DFT results

NH-terminated TiN(111) (1 ML of NH on the sites of the next N layer), Ti atom (in Cl3Ti; bonded to 3 Cl, and to 3 N of the surface) of the adsorbed product of the step N-H* + TiCl4 → N-TiCl3* + HCl, coverage 1.08 per nm²
functional: r2SCAN ΔSCF on r2SCAN+rVV10 geometries
remark: its lab check passed, but had no case like this; an idealized termination; the product may have lower forms; less sure for a transition metal in a compound
Ti 2p3/2 binding energy shift relative to the substrate peak: 1.16 eV
initial-state contribution to the substrate-referenced titanium 2p3/2 binding-energy shift: 1.09 eV
relaxation contribution to the Ti 2p3/2 chemical shift with respect to the substrate peak: 0.07 eV

amorphous MoO3 with 4.1 OH per nm² (a model of molybdenum's native oxide), carrying the product of O-H* + MoO2Cl2 → O-MoO2Cl* + HCl, reaction MoO2Cl* + H2 → MoHO2* + HCl, 1.46 nm² cell, gas at 10 Pa
functional: transition-state theory on ωB97M-V//r2SCAN+rVV10
remark: not checked against measurements; an approximate top, which may be no true saddle; one patch of a glass that a learned potential made; the precursor's own reaction is doubtful; with estimated vibrations
lg(k_rev/s⁻¹), T = 250 °C: 7.5